At the r2SCAN+rVV10 level, a free-standing (110) slab of monoclinic (P21/c) Hf₀.₅Zr₀.₅O₂ with 8 cation layers (Hf and Zr in alternate planes, with 1 NH3 taken up on each face per 38 Å² cell) (remark: not checked against measurements; sensitive to the arrangement of H) shows a change from the bulk in the spacing between cation layers 7 and 8 (counted from the face with the higher vacuum level) of -15.6 %.